Relaxed structures from a DFT study of Rh on Pt's site at the 1/2⟨110⟩ 60° dislocation in Pt (Fm-3m)

They can include metastable forms and reference structures, such as a clean host or a free molecule. Learned potentials proposed many of the starting structures, and made any amorphous part.

The defect in the dipole's cell (Pt629Rh), relaxed in PBEsol with the first 426 atoms held:
630
Lattice="42.2779 0 -0.6929 1.1936 27.1104 0.6847 0 0 8.3149" pbc="T T T"
Pt 24.826 0.915 -0.37
Pt 29.762 0.766 -0.285
Pt 19.886 1.14 -0.294
Pt 26.504 3.087 -0.287
Pt 40.86 10.074 -0.264
Pt 42.398 12.442 -0.335
Pt 14.929 1.365 -0.198
Pt 39.349 7.726 -0.17
Pt 31.406 2.979 -0.138
Pt 41.211 3.319 -0.053
Pt 37.839 5.403 -0.083
Pt 34.724 0.798 -0.013
Pt 39.685 1.034 0.012
Pt 36.293 3.096 -0.031
Pt 6.497 8.136 0.16
Pt 19.104 19.406 0.208
Pt 20.867 21.591 0.25
Pt 29.29 25.69 0.233
Pt 3.283 10.302 0.276
Pt 22.611 23.738 0.27
Pt 24.325 25.874 0.278
Pt 1.832 7.935 0.397
Pt 19.376 26.111 0.375
Pt 3.902 3.552 0.641
Pt 0.425 5.613 0.55
Pt 34.325 25.638 0.584
Pt 2.385 1.282 0.67
Pt 5.384 5.79 0.67
Pt 7.409 1.505 0.841
Pt 37.831 23.591 0.782
Pt 42.799 23.824 0.782
Pt 39.347 25.862 0.753
Pt 41.306 21.53 0.872
Pt 27.291 0.828 1.023
Pt 22.359 1.022 1.047
Pt 39.896 19.208 1.022
Pt 17.409 1.259 1.143
Pt 24.053 3.176 1.091
Pt 41.607 14.702 1.062
Pt 12.444 1.446 1.191
Pt 28.954 3.017 1.151
Pt 19.124 3.394 1.151
Pt 9.064 3.68 1.159
Pt 20.866 5.542 1.173
Pt 15.929 5.752 1.247
Pt 41.734 7.829 1.162
Pt 32.248 0.738 1.261
Pt 33.849 3.011 1.324
Pt 14.135 3.605 1.255
Pt 40.266 5.507 1.277
Pt 10.762 5.854 1.346
Pt 17.899 7.949 1.26
Pt 13.284 8.148 1.343
Pt 37.2 0.908 1.405
Pt 42.171 1.156 1.377
Pt 38.747 3.204 1.353
Pt 8.763 8.133 1.436
Pt 14.958 10.408 1.369
Pt 16.558 12.638 1.411
Pt 2.049 26.11 1.411
Pt 7.009 26.345 1.436
Pt 10.299 10.499 1.458
Pt 11.866 12.784 1.473
Pt 18.149 14.861 1.467
Pt 13.451 15.044 1.499
Pt 8.742 15.061 1.545
Pt 15.062 17.283 1.539
Pt 10.327 17.362 1.539
Pt 7.154 19.589 1.536
Pt 3.893 21.74 1.505
Pt 8.726 21.892 1.52
Pt 5.439 24.047 1.453
Pt 5.625 10.413 1.583
Pt 7.17 12.741 1.56
Pt 4.032 14.919 1.631
Pt 5.595 17.263 1.58
Pt 2.381 19.417 1.591
Pt 16.719 19.502 1.596
Pt 11.931 19.631 1.558
Pt 13.566 21.857 1.617
Pt 10.327 24.161 1.561
Pt 26.805 25.769 1.621
Pt 4.186 8.041 1.68
Pt 0.937 10.184 1.742
Pt 2.468 12.557 1.679
Pt 0.869 17.07 1.684
Pt 18.426 21.693 1.653
Pt 20.14 23.853 1.695
Pt 15.229 24.049 1.711
Pt 31.791 25.648 1.723
Pt 21.849 25.993 1.715
Pt 11.971 26.372 1.709
Pt 16.908 26.219 1.792
Pt 2.878 5.714 1.933
Pt 1.406 3.435 2.005
Pt 4.893 1.414 2.082
Pt 36.84 25.73 2.113
Pt 41.839 25.987 2.124
Pt 6.46 3.672 2.175
Pt 40.326 23.708 2.189
Pt 42.273 19.314 2.337
Pt 38.853 21.428 2.261
Pt 24.826 0.915 2.402
Pt 42.398 12.442 2.437
Pt 40.791 16.959 2.449
Pt 29.762 0.766 2.487
Pt 19.886 1.14 2.478
Pt 9.943 1.492 2.474
Pt 26.504 3.087 2.484
Pt 21.594 3.28 2.498
Pt 40.859 10.074 2.507
Pt 14.929 1.365 2.573
Pt 31.406 2.979 2.634
Pt 16.637 3.508 2.587
Pt 18.411 5.65 2.59
Pt 8.079 5.824 2.644
Pt 39.349 7.726 2.602
Pt 20.252 7.835 2.617
Pt 36.293 3.096 2.741
Pt 41.211 3.319 2.719
Pt 11.615 3.668 2.662
Pt 37.839 5.403 2.688
Pt 13.394 5.828 2.683
Pt 15.576 8.061 2.684
Pt 17.285 10.295 2.717
Pt 34.724 0.798 2.759
Pt 39.685 1.034 2.783
Pt 11.017 8.177 2.773
Pt 12.629 10.482 2.798
Pt 18.898 12.518 2.77
Pt 14.214 12.732 2.826
Pt 2.986 23.939 2.84
Pt 4.534 26.236 2.789
Pt 6.497 8.136 2.932
Pt 7.97 10.47 2.898
Pt 9.519 12.784 2.899
Pt 15.803 14.967 2.87
Pt 11.096 15.078 2.904
Pt 17.423 17.193 2.923
Pt 7.96 17.331 2.938
Pt 12.695 17.344 2.923
Pt 4.767 19.512 2.939
Pt 9.541 19.634 2.925
Pt 1.466 21.637 2.916
Pt 6.312 21.83 2.886
Pt 11.142 21.902 2.95
Pt 7.883 24.131 2.87
Pt 9.486 26.403 2.935
Pt 3.283 10.302 3.048
Pt 4.817 12.664 3.001
Pt 6.387 15.004 2.968
Pt 3.231 17.173 3.01
Pt 19.104 19.406 2.98
Pt 14.325 19.58 2.967
Pt 20.867 21.591 3.021
Pt 15.994 21.783 3.035
Pt 22.611 23.738 3.042
Pt 12.779 24.121 3.044
Pt 29.29 25.69 3.004
Pt 24.325 25.874 3.05
Pt 1.679 14.814 3.077
Pt 17.681 23.958 3.103
Pt 19.376 26.111 3.147
Pt 1.832 7.935 3.169
Pt 14.443 26.308 3.173
Pt 0.425 5.613 3.322
Pt 2.385 1.282 3.441
Pt 3.902 3.552 3.412
Pt 5.385 5.79 3.442
Pt 34.325 25.638 3.356
Pt 39.347 25.862 3.524
Pt 7.409 1.505 3.613
Pt 41.306 21.53 3.643
Pt 37.831 23.591 3.554
Pt 42.799 23.824 3.553
Pt 27.291 0.828 3.794
Pt 22.359 1.022 3.818
Pt 41.607 14.702 3.833
Pt 39.896 19.208 3.794
Pt 17.409 1.259 3.915
Pt 28.954 3.017 3.923
Pt 24.053 3.176 3.863
Pt 19.124 3.394 3.923
Pt 9.064 3.68 3.931
Pt 20.866 5.543 3.944
Pt 41.734 7.829 3.933
Pt 32.248 0.738 4.032
Pt 12.444 1.446 3.963
Pt 14.135 3.605 4.027
Pt 40.266 5.507 4.048
Pt 15.929 5.752 4.018
Pt 17.9 7.949 4.032
Pt 42.171 1.156 4.149
Pt 33.849 3.011 4.096
Pt 38.747 3.204 4.125
Pt 10.763 5.854 4.118
Pt 13.284 8.148 4.114
Pt 14.958 10.408 4.14
Pt 37.2 0.908 4.177
Pt 8.763 8.133 4.208
Pt 10.299 10.499 4.23
Pt 16.558 12.638 4.183
Pt 11.866 12.784 4.245
Pt 18.149 14.861 4.239
Pt 5.439 24.047 4.225
Pt 2.049 26.11 4.182
Pt 7.009 26.345 4.208
Pt 7.17 12.741 4.331
Pt 13.451 15.044 4.271
Pt 8.742 15.061 4.316
Pt 15.062 17.283 4.311
Pt 10.327 17.362 4.311
Pt 7.153 19.589 4.308
Pt 11.931 19.631 4.33
Pt 3.893 21.74 4.277
Pt 8.726 21.892 4.292
Pt 10.327 24.161 4.332
Pt 5.625 10.413 4.355
Pt 2.468 12.557 4.45
Pt 4.032 14.919 4.403
Pt 5.595 17.263 4.352
Pt 2.381 19.417 4.362
Pt 16.719 19.502 4.367
Pt 18.426 21.693 4.425
Pt 13.566 21.857 4.389
Pt 26.805 25.769 4.392
Pt 4.186 8.041 4.452
Pt 0.937 10.184 4.514
Pt 0.869 17.07 4.456
Pt 20.14 23.853 4.467
Pt 15.229 24.049 4.482
Pt 31.791 25.648 4.495
Pt 21.849 25.992 4.487
Pt 11.971 26.372 4.48
Pt 16.908 26.219 4.564
Pt 2.878 5.714 4.705
Pt 1.406 3.435 4.777
Pt 4.894 1.414 4.854
Pt 6.46 3.672 4.947
Pt 36.84 25.729 4.884
Pt 41.839 25.987 4.895
Pt 38.853 21.428 5.033
Pt 40.325 23.708 4.96
Pt 42.273 19.314 5.109
Pt 24.826 0.915 5.174
Pt 19.886 1.14 5.25
Pt 9.943 1.492 5.246
Pt 42.398 12.442 5.208
Pt 40.791 16.959 5.22
Pt 29.762 0.766 5.259
Pt 14.929 1.365 5.345
Pt 26.504 3.087 5.256
Pt 21.594 3.28 5.27
Pt 40.859 10.074 5.279
Pt 31.406 2.979 5.406
Pt 16.638 3.508 5.359
Pt 11.615 3.668 5.433
Pt 18.412 5.65 5.362
Pt 8.079 5.824 5.416
Pt 39.349 7.726 5.373
Pt 20.252 7.835 5.389
Pt 34.724 0.798 5.53
Pt 36.293 3.096 5.513
Pt 41.211 3.319 5.491
Pt 37.839 5.403 5.46
Pt 13.394 5.828 5.455
Pt 15.576 8.061 5.456
Pt 11.017 8.177 5.545
Pt 17.285 10.295 5.489
Pt 18.898 12.518 5.542
Pt 39.685 1.034 5.555
Pt 12.629 10.482 5.569
Pt 14.214 12.732 5.597
Pt 15.803 14.967 5.641
Pt 2.986 23.939 5.612
Pt 7.883 24.131 5.642
Pt 4.534 26.236 5.56
Pt 6.497 8.136 5.703
Pt 7.97 10.47 5.67
Pt 9.519 12.784 5.67
Pt 6.387 15.004 5.739
Pt 11.096 15.078 5.675
Pt 17.423 17.193 5.695
Pt 7.96 17.331 5.71
Pt 12.695 17.344 5.695
Pt 4.767 19.512 5.711
Pt 9.541 19.634 5.697
Pt 14.325 19.58 5.739
Pt 1.465 21.637 5.688
Pt 6.312 21.83 5.658
Pt 11.142 21.902 5.722
Pt 9.486 26.403 5.706
Pt 3.283 10.302 5.819
Pt 4.817 12.664 5.772
Pt 1.679 14.814 5.848
Pt 3.231 17.173 5.782
Pt 19.104 19.406 5.751
Pt 20.867 21.591 5.793
Pt 15.994 21.783 5.807
Pt 22.61 23.738 5.813
Pt 12.779 24.121 5.815
Pt 29.29 25.69 5.776
Pt 24.325 25.874 5.822
Pt 1.832 7.935 5.94
Pt 17.68 23.958 5.875
Pt 19.376 26.111 5.919
Pt 14.443 26.308 5.944
Pt 0.425 5.613 6.093
Pt 34.325 25.638 6.127
Pt 2.385 1.282 6.213
Pt 3.902 3.552 6.184
Pt 5.385 5.79 6.213
Pt 37.831 23.591 6.326
Pt 42.799 23.824 6.325
Pt 39.347 25.862 6.296
Pt 7.409 1.505 6.384
Pt 41.306 21.53 6.415
Pt 27.291 0.828 6.566
Pt 22.359 1.022 6.59
Pt 24.053 3.176 6.634
Pt 41.607 14.702 6.605
Pt 39.896 19.208 6.565
Pt 17.409 1.259 6.687
Pt 12.444 1.446 6.735
Pt 28.954 3.017 6.695
Pt 19.124 3.394 6.695
Pt 9.064 3.68 6.702
Pt 20.866 5.543 6.716
Pt 41.734 7.829 6.705
Pt 32.248 0.738 6.804
Pt 14.135 3.605 6.798
Pt 40.266 5.507 6.82
Pt 15.929 5.752 6.79
Pt 17.9 7.949 6.803
Pt 37.2 0.908 6.948
Pt 42.171 1.156 6.921
Pt 33.849 3.011 6.867
Pt 38.747 3.204 6.897
Pt 10.762 5.854 6.889
Pt 13.284 8.148 6.886
Pt 14.958 10.408 6.912
Pt 8.763 8.133 6.98
Pt 10.299 10.499 7.002
Pt 16.558 12.638 6.954
Pt 11.866 12.784 7.017
Pt 18.149 14.861 7.011
Pt 13.451 15.044 7.042
Pt 3.893 21.74 7.048
Pt 5.439 24.047 6.996
Pt 2.049 26.11 6.954
Pt 7.009 26.345 6.979
Pt 5.625 10.413 7.126
Pt 7.17 12.741 7.103
Pt 8.742 15.061 7.088
Pt 5.595 17.263 7.123
Pt 15.062 17.283 7.083
Pt 10.327 17.362 7.083
Pt 2.381 19.417 7.134
Pt 16.719 19.502 7.139
Pt 7.153 19.589 7.08
Pt 11.931 19.631 7.101
Pt 8.726 21.892 7.063
Pt 10.327 24.161 7.104
Pt 4.186 8.041 7.224
Pt 2.468 12.557 7.222
Pt 4.032 14.919 7.174
Pt 0.869 17.07 7.227
Pt 18.426 21.693 7.196
Pt 13.566 21.857 7.16
Pt 20.14 23.853 7.239
Pt 26.805 25.769 7.164
Pt 0.937 10.184 7.286
Pt 15.229 24.049 7.254
Pt 31.791 25.648 7.266
Pt 21.849 25.992 7.259
Pt 16.908 26.219 7.336
Pt 11.971 26.372 7.252
Pt 1.406 3.435 7.549
Pt 2.878 5.714 7.477
Pt 4.893 1.414 7.625
Pt 6.46 3.672 7.718
Pt 40.325 23.708 7.732
Pt 36.84 25.729 7.656
Pt 41.839 25.987 7.667
Pt 38.853 21.428 7.804
Pt 42.273 19.314 7.88
Pt 9.943 1.492 8.018
Pt 21.594 3.28 8.042
Pt 40.791 16.959 7.992
Pt 16.637 3.508 8.131
Pt 18.411 5.65 8.134
Pt 11.615 3.668 8.205
Pt 8.079 5.824 8.187
Pt 13.393 5.828 8.227
Pt 20.252 7.835 8.16
Pt 15.576 8.061 8.227
Pt 11.017 8.177 8.317
Pt 17.285 10.295 8.261
Pt 12.629 10.482 8.341
Pt 18.898 12.518 8.314
Pt 4.533 26.236 8.332
Pt 7.97 10.47 8.442
Pt 14.214 12.732 8.369
Pt 9.519 12.784 8.442
Pt 15.803 14.967 8.413
Pt 11.096 15.078 8.447
Pt 6.312 21.83 8.429
Pt 2.986 23.939 8.384
Pt 7.883 24.131 8.414
Pt 4.817 12.664 8.544
Pt 6.387 15.004 8.511
Pt 17.423 17.193 8.467
Pt 7.96 17.331 8.482
Pt 12.695 17.344 8.467
Pt 4.767 19.512 8.483
Pt 9.541 19.634 8.468
Pt 14.325 19.58 8.511
Pt 1.465 21.637 8.46
Pt 11.142 21.902 8.493
Pt 9.485 26.403 8.478
Pt 1.679 14.814 8.62
Pt 3.231 17.173 8.554
Pt 15.994 21.783 8.578
Pt 17.68 23.958 8.647
Pt 12.779 24.121 8.587
Pt 14.443 26.308 8.716
Pt 39.259 14.587 -0.259
Pt 28.166 5.282 -0.194
Pt 23.306 5.441 -0.23
Pt 25.012 7.633 -0.172
Pt 36.133 9.879 -0.158
Pt 37.695 12.225 -0.21
Pt 33.005 5.251 -0.097
Pt 29.8 7.513 -0.134
Pt 34.576 7.554 -0.114
Pt 31.401 9.786 -0.115
Pt 26.669 9.858 -0.115
Pt 28.286 12.111 -0.075
Pt 32.985 12.082 -0.121
Rh 29.862 14.356 -0.051
Pt 34.552 14.401 -0.137
Pt 23.58 12.273 -0.045
Pt 25.174 14.496 0.009
Pt 31.423 16.624 -0.039
Pt 32.961 19.003 -0.016
Pt 20.491 14.74 0.061
Pt 26.769 16.724 0.051
Pt 22.112 16.962 0.119
Pt 28.44 18.978 0.078
Pt 30.979 21.281 0.076
Pt 23.828 19.184 0.162
Pt 25.808 21.381 0.174
Pt 27.602 23.528 0.167
Pt 32.671 23.461 0.268
Pt 36.348 21.351 0.756
Pt 40.049 12.33 1.115
Pt 38.443 16.842 1.143
Pt 30.59 5.239 1.245
Pt 25.738 5.353 1.16
Pt 27.406 7.56 1.228
Pt 22.625 7.728 1.215
Pt 38.498 9.97 1.182
Pt 35.34 12.139 1.227
Pt 36.907 14.479 1.192
Pt 35.419 5.313 1.308
Pt 32.189 7.51 1.27
Pt 36.962 7.631 1.254
Pt 29.035 9.801 1.272
Pt 33.768 9.812 1.257
Pt 24.306 9.942 1.271
Pt 19.616 10.17 1.302
Pt 30.627 12.079 1.286
Pt 25.928 12.168 1.325
Pt 32.194 14.356 1.288
Pt 33.754 16.67 1.294
Pt 35.228 19.005 1.259
Pt 21.237 12.393 1.361
Pt 27.528 14.4 1.356
Pt 22.831 14.614 1.423
Pt 29.103 16.637 1.385
Pt 30.706 18.955 1.418
Pt 24.442 16.837 1.475
Pt 19.773 17.083 1.526
Pt 26.15 19.07 1.508
Pt 28.347 21.303 1.509
Pt 30.121 23.469 1.534
Pt 21.476 19.298 1.577
Pt 33.657 21.317 1.557
Pt 23.324 21.483 1.603
Pt 25.099 23.625 1.605
Pt 35.275 23.471 2.022
Pt 23.306 5.441 2.541
Pt 39.259 14.587 2.512
Pt 37.541 19.101 2.509
Pt 28.166 5.281 2.578
Pt 29.8 7.512 2.637
Pt 25.012 7.633 2.599
Pt 36.133 9.88 2.614
Pt 32.982 12.084 2.649
Pt 37.695 12.225 2.562
Pt 34.551 14.402 2.634
Pt 36.101 16.729 2.608
Pt 33.005 5.25 2.674
Pt 34.576 7.554 2.658
Pt 31.401 9.785 2.655
Pt 26.667 9.852 2.656
Pt 21.955 10.05 2.668
Pt 28.278 12.093 2.696
Pt 23.579 12.272 2.727
Pt 29.863 14.352 2.707
Pt 31.428 16.64 2.733
Pt 25.174 14.494 2.78
Pt 20.49 14.74 2.832
Pt 26.772 16.721 2.82
Pt 28.44 18.98 2.849
Pt 32.96 19.008 2.755
Pt 30.981 21.282 2.847
Pt 22.112 16.962 2.89
Pt 23.828 19.183 2.933
Pt 25.809 21.381 2.946
Pt 27.602 23.528 2.938
Pt 32.672 23.462 3.04
Pt 36.348 21.351 3.528
Pt 25.738 5.352 3.932
Pt 40.048 12.33 3.887
Pt 38.443 16.842 3.915
Pt 30.59 5.238 4.016
Pt 32.189 7.508 4.041
Pt 27.406 7.557 4
Pt 36.962 7.631 4.025
Pt 22.625 7.728 3.987
Pt 29.034 9.795 4.044
Pt 33.766 9.814 4.028
Pt 24.305 9.941 4.043
Pt 38.497 9.97 3.954
Pt 35.338 12.141 3.998
Pt 36.91 14.479 3.963
Pt 35.228 19.007 4.03
Pt 35.419 5.313 4.08
Pt 19.616 10.17 4.074
Pt 30.629 12.066 4.065
Pt 25.926 12.166 4.097
Pt 21.237 12.393 4.132
Pt 27.519 14.4 4.137
Pt 32.203 14.359 4.068
Pt 33.757 16.673 4.066
Pt 22.829 14.614 4.194
Pt 29.101 16.649 4.164
Pt 24.444 16.835 4.246
Pt 30.705 18.961 4.191
Pt 19.773 17.083 4.297
Pt 26.15 19.069 4.28
Pt 21.476 19.298 4.348
Pt 28.351 21.306 4.281
Pt 33.657 21.318 4.329
Pt 30.122 23.47 4.306
Pt 23.324 21.483 4.374
Pt 25.099 23.625 4.377
Pt 35.275 23.471 4.793
Pt 28.166 5.281 5.35
Pt 23.306 5.442 5.313
Pt 37.695 12.225 5.333
Pt 39.26 14.587 5.285
Pt 37.541 19.102 5.281
Pt 33.005 5.25 5.446
Pt 29.8 7.512 5.41
Pt 25.012 7.633 5.371
Pt 34.576 7.554 5.429
Pt 31.401 9.785 5.429
Pt 26.667 9.853 5.428
Pt 36.133 9.88 5.384
Pt 21.955 10.05 5.44
Pt 32.982 12.085 5.424
Pt 34.552 14.402 5.407
Pt 36.101 16.729 5.38
Pt 28.277 12.094 5.469
Pt 23.579 12.273 5.499
Pt 29.86 14.356 5.505
Pt 31.428 16.641 5.505
Pt 32.96 19.008 5.527
Pt 25.175 14.495 5.553
Pt 20.49 14.74 5.605
Pt 26.772 16.722 5.595
Pt 28.439 18.98 5.622
Pt 30.98 21.282 5.621
Pt 22.112 16.962 5.661
Pt 23.828 19.183 5.704
Pt 25.809 21.381 5.717
Pt 27.602 23.528 5.71
Pt 32.671 23.462 5.812
Pt 36.348 21.351 6.3
Pt 25.739 5.353 6.703
Pt 38.498 9.97 6.725
Pt 40.048 12.33 6.658
Pt 36.908 14.479 6.735
Pt 38.443 16.842 6.687
Pt 30.59 5.239 6.788
Pt 32.189 7.511 6.813
Pt 27.406 7.56 6.772
Pt 36.962 7.631 6.797
Pt 22.626 7.728 6.758
Pt 29.035 9.801 6.817
Pt 33.768 9.813 6.799
Pt 24.307 9.942 6.815
Pt 19.616 10.171 6.846
Pt 30.627 12.08 6.844
Pt 35.34 12.139 6.769
Pt 32.194 14.359 6.848
Pt 33.755 16.671 6.838
Pt 35.228 19.006 6.802
Pt 35.419 5.313 6.851
Pt 25.928 12.17 6.869
Pt 21.237 12.393 6.904
Pt 27.528 14.402 6.918
Pt 29.102 16.637 6.942
Pt 22.832 14.615 6.965
Pt 24.442 16.838 7.017
Pt 30.706 18.954 6.964
Pt 19.773 17.084 7.069
Pt 26.15 19.071 7.052
Pt 21.476 19.298 7.12
Pt 28.347 21.303 7.052
Pt 33.656 21.316 7.101
Pt 23.323 21.483 7.146
Pt 30.121 23.469 7.078
Pt 25.099 23.625 7.148
Pt 35.274 23.471 7.565
Pt 37.541 19.101 8.052
Pt 21.956 10.05 8.211
Pt 36.101 16.729 8.152
